PET-OMAD-S+D3(BJ) (machine-learned potential) gives GaTlLi2Te4 (space group I-4) an average volume per atom of 29.7 A^3/atom.
vdW-DF3-opt2 gives AgPdPtSb (space group F-43m) an average volume per atom of 17.3 A^3/atom.